non-crystalline silicon oxycarbide containing 9 atom % C but no H (simulation cell Si₄₂C₁₀O₆₄), one triplet O2 molecule, at the limiting constriction of one model cell, a ring with 7 Si and 7 O, centered 2.36 Å from the closest atom of the gas-free glass, tightest contact O–O at 2.48 Å
functional: rev-vdW-DF2 on r2SCAN+rVV10 geometries
remark: not checked against measurements; the glass is a bond-switching model; the search can miss sites where the gas takes an electron or reacts
E_TS − E_gas for permeation (TS: highest point of the easiest path through the glass, gas: free-gas reference state): 0.62 eV
energy barrier for diffusion along the easiest path through the glass (highest point minus lowest-energy site): 0.88 eV

hydrogenated amorphous silicon carbonitride (SiCN:H) with 39% H (modelled as Si36N22C28H54), one HCl molecule, at one cell's bottleneck, centred 0.97 Å from the nearest atom of the undisturbed glass, closest contact H to H 1.86 Å
functional: r2SCAN on r2SCAN+rVV10 geometries
remark: not checked against measurements; the glass is a bond-switching model; for the intact gas, which may also react with the glass; the gas reacts beyond the saddle; one of the path's saddles is unconfirmed, so the barrier may be too low; the top is approximate, as no saddle converged
E_TS − E_gas for permeation (TS: highest point of the easiest path through the glass, gas: free-gas reference state): 0.95 eV
energy barrier for diffusion along the easiest path through the glass (highest point minus lowest-energy site): 1.06 eV

hydrogenated a-SiC containing 42 atom % H (Si₄₀C₄₄H₆₀ supercell), one HF molecule, at the bottleneck of one simulation cell, centered 1.13 Å from the nearest atom of the unperturbed glass, shortest guest–host contact H···H 1.68 Å
functional: PBE0-D3(BJ) on r2SCAN+rVV10 geometries
remark: not checked against measurements; the glass is a bond-switching model
E_TS − E_gas for permeation (TS: highest point of the easiest path through the glass, gas: free-gas reference state): 0.74 eV
energy barrier for diffusion along the easiest path through the glass (highest point minus lowest-energy site): 1.16 eV

F-doped silicon oxide (SiOF) with 7 at.% F (amorphous Si₃₆F₈O₆₈ model), one NO molecule, in a ring of 9 Si and 9 O atoms at the bottleneck of a single cell, with a closest contact of 2.38 Å (N–F), centered 1.58 Å from the nearest atom in the unperturbed amorphous structure
functional: PBE0-D3(BJ) on r2SCAN+rVV10 geometries
remark: not checked against measurements; the glass is a bond-switching model; the search can miss sites where the gas takes an electron or reacts; a lower path may be missing
E_TS − E_gas for permeation (TS: highest point of the easiest path through the glass, gas: free-gas reference state): 0.77 eV
energy barrier for diffusion along the easiest path through the glass (highest point minus lowest-energy site): 1.06 eV

amorphous SiO₂ structure of typical density obtained via bond-switching moves, one CH4 molecule, at the bottleneck of one simulation cell, within a ring of 7 Si and 7 O, centered 2.29 Å from the nearest atom of the unperturbed glass, shortest contact H···O 2.18 Å
functional: rev-vdW-DF2 on r2SCAN+rVV10 geometries
remark: not checked against measurements; the glass is a bond-switching model
E_TS − E_gas for permeation (TS: highest point of the easiest path through the glass, gas: free-gas reference state): 1.36 eV
energy barrier for diffusion along the easiest path through the glass (highest point minus lowest-energy site): 1.67 eV

H-containing amorphous SiOCN (11 at.% H, simulated as Si₄₀O₄₀N₁₈C₁₀H₁₄), one triplet O2 molecule, at one cell's bottleneck, in a ring of 11 Si, 1 C, 3 N and 7 O atoms, centred 2.2 Å from the nearest atom of the undisturbed glass, closest contact O to H 2.36 Å
functional: rev-vdW-DF2 on r2SCAN+rVV10 geometries
remark: not checked against measurements; the glass is a bond-switching model; the search can miss sites where the gas takes an electron or reacts
E_TS − E_gas for permeation (TS: highest point of the easiest path through the glass, gas: free-gas reference state): 0.14 eV
energy barrier for diffusion along the easiest path through the glass (highest point minus lowest-energy site): 0.41 eV

hydrogenated amorphous silicon, with 10% H (modelled as H12Si108), one Ne atom
functional: PBE0-D3(BJ) on r2SCAN+rVV10 geometries
remark: not checked against measurements; a learned potential made the glass; in some cells the top is approximate, as no saddle converged
median permeation barrier over 5 cells (highest point on the lowest-barrier path through the glass, relative to the free gas): 2.16 eV
migration barrier from the lowest-energy site to the highest saddle point on the most favorable path through the glass, median across 5 simulation cells: 1.81 eV

Nb₂O₅ (amorphous), one H2 molecule
functional: r2SCAN on r2SCAN+rVV10 geometries
remark: not checked against measurements; a learned potential made the glass
median permeation barrier over 5 cells (highest point on the lowest-barrier path through the glass, relative to the free gas): 0.81 eV
migration barrier from the lowest-energy site to the highest saddle point on the most favorable path through the glass, median across 5 simulation cells: 0.86 eV

HfSiO₄ (amorphous), one H2 molecule, diffusion bottleneck of a single cell, in an Hf4Si2O6 ring, centered 2 Å from the closest atom of the guest-free glass, closest contact d(H–O) = 2.10 Å
functional: PBE0-D3(BJ) on r2SCAN+rVV10 geometries
remark: not checked against measurements; a learned potential made the glass
E_TS − E_gas for permeation (TS: highest point of the easiest path through the glass, gas: free-gas reference state): 0.40 eV
energy barrier for diffusion along the easiest path through the glass (highest point minus lowest-energy site): 0.62 eV

hybrid organosilica glass (SiCOH) with CH₂ substituted for one in four bridging oxygens (simulation cell Si₃₂C₁₆O₄₈H₃₂), one NO molecule, site: one cell's bottleneck, ring: 7 Si, 1 C, 6 O, center to nearest atom of undisturbed glass: 2.06 Å, shortest contact: O–H 2.13 Å
functional: r2SCAN+rVV10
remark: not checked against measurements; the glass is a bond-switching model; the search can miss sites where the gas takes an electron or reacts
E_TS − E_gas for permeation (TS: highest point of the easiest path through the glass, gas: free-gas reference state): 0.76 eV
energy barrier for diffusion along the easiest path through the glass (highest point minus lowest-energy site): 1.12 eV
permeation-barrier zero-point correction ΔE_ZPE: 0.05 eV

GeS₂ (amorphous), one He atom, at the bottleneck of one simulation cell, within a ring of 9 Ge and 9 S, centered 2.38 Å from the nearest atom of the unperturbed glass, shortest contact He···S 2.76 Å
functional: r2SCAN+rVV10
remark: not checked against measurements; a learned potential made the glass
E_TS − E_gas for permeation (TS: highest point of the easiest path through the glass, gas: free-gas reference state): 0.26 eV
energy barrier for diffusion along the easiest path through the glass (highest point minus lowest-energy site): 0.29 eV
permeation-barrier zero-point correction ΔE_ZPE: 0.03 eV

phosphosilicate glass with one P to eight Si (modelled as Si32P4O74), one Cl2 molecule, at one cell's bottleneck, in a ring of 9 Si and 9 O atoms, centred 1.74 Å from the nearest atom of the undisturbed glass, closest contact Cl to O 2.64 Å
functional: rev-vdW-DF2 on r2SCAN+rVV10 geometries
remark: not checked against measurements; the glass is a bond-switching model
E_TS − E_gas for permeation (TS: highest point of the easiest path through the glass, gas: free-gas reference state): 1.40 eV
energy barrier for diffusion along the easiest path through the glass (highest point minus lowest-energy site): 1.72 eV

amorphous SiBCN with 8% H (modelled as Si28B24N54C8H10), one CO molecule, at one cell's bottleneck, in a ring of 3 Si, 4 B, 1 C and 6 N atoms, centred 1.56 Å from the nearest atom of the undisturbed glass, closest contact O to H 1.86 Å
functional: r2SCAN on r2SCAN+rVV10 geometries
remark: not checked against measurements; the glass is a bond-switching model; for the intact gas, which may also react with the glass
E_TS − E_gas for permeation (TS: highest point of the easiest path through the glass, gas: free-gas reference state): 1.98 eV
energy barrier for diffusion along the easiest path through the glass (highest point minus lowest-energy site): 2.14 eV

HfO₂ (amorphous), one Ne atom
functional: rev-vdW-DF2 on r2SCAN+rVV10 geometries
remark: not checked against measurements; a learned potential made the glass; in some cells the gas only turns or shifts at the saddle, or a lower path may be missing
median permeation barrier over 5 cells (highest point on the lowest-barrier path through the glass, relative to the free gas): 3.09 eV

porous organosilicate glass (SiCOH) with a CH3:Si ratio of 2:3 (Si₂₇C₁₈O₄₅H₅₄ model), one triplet O2 molecule, closest guest–host pair O···H at 2.81 Å, in one cell's bottleneck centred 2.79 Å from the nearest atom of the glass without the guest
functional: r2SCAN on r2SCAN+rVV10 geometries
remark: not checked against measurements; the glass is a bond-switching model; the search can miss sites where the gas takes an electron or reacts; the top is approximate, as no saddle converged
E_TS − E_gas for permeation (TS: highest point of the easiest path through the glass, gas: free-gas reference state): -0.04 eV
energy barrier for diffusion along the easiest path through the glass (highest point minus lowest-energy site): 0.05 eV

Si₄O₅N₂ (amorphous), one Kr atom, diffusion bottleneck of a single cell, in an Si8N4O4 ring, centered 1.77 Å from the closest atom of the guest-free glass, closest contact d(Kr–O) = 2.53 Å
functional: r2SCAN+rVV10
remark: not checked against measurements; a learned potential made the glass
E_TS − E_gas for permeation (TS: highest point of the easiest path through the glass, gas: free-gas reference state): 3.81 eV
energy barrier for diffusion along the easiest path through the glass (highest point minus lowest-energy site): 3.66 eV
permeation-barrier zero-point correction ΔE_ZPE: 0.02 eV